Calculated properties

Q: What does DD-PBE0 give for oxygen vacancy in low-density amorphous InGaZnO4 (4.75 g/cm³) (simulation cell of 168 atoms, sample ID 4, Fermi level at the conduction band bottom, energies vs. ½O2) (remark: a learned potential made the glass; not checked against measurements; corrected for the glass's own relaxation)?
A: The formation energy at the most stable site (charge 0) is 2.58 eV.